First-principles data

Q: What does r2SCAN give for the (213̄0) surface plane of Fe₃InSi₂ (P6/mmm, No. 191)?
A: The work function Φ is 4.2 eV.

Q: What does r2SCAN+U give for CrZrO₄ (I4₁/amd, No. 141)?
A: The ρ is 5.82 g/cm³ and the signed distance to the hull of all other phases (positive above) is 263 meV atom⁻¹.

Task: estimate the r2SCAN result for FeCo₂Ni₈ (C2/m, No. 12).
Answer: mean atomic volume 11 Å³ per atom

Task: estimate the the Boltzmann equation for a metal (r2SCAN, scaled by Ziman's formula, with PBEsol's spin-orbit correction) result for HfSiTe (P4/nmm, No. 129).
Answer: phonon-limited resistivity at 77 K from the Ziman formula (r2SCAN, including any spin-orbit correction) 2.11 uOhm cm

Task: estimate the r2SCAN+rVV10, quasi-harmonic to first order result for Sc₄Sb₃Te (Cmmm, No. 65).
Answer: mean linear CTE (300–1000 K, r2SCAN) 12.0 ×10⁻⁶ K⁻¹, (∂P/∂T)_V at 300 K (r2SCAN) 2.41 MPa/K, Grüneisen γ (300 K, r²SCAN) 1.53 and vdW-corrected r2SCAN CLTE at T = 300 K, averaged over the three axes 11.4 ×10⁻⁶ K⁻¹

Task: estimate the r2SCAN result for CaCu2In (Fm-3m).
Answer: B0 70 GPa

Q: What does r2SCAN give for Th₂CoC (Cmcm, No. 63)?
A: The G-modulus is 49 GPa and the Young's modulus is 129 GPa.

Task: estimate the r2SCAN+rVV10 result for Nb3Si2 (P4/mbm).
Answer: plasma frequency ωp along a 4.45 eV, intraband plasma frequency for b-axis polarisation 4.45 eV, unscreened plasma frequency along c 3.03 eV and largest principal plasma frequency 4.45 eV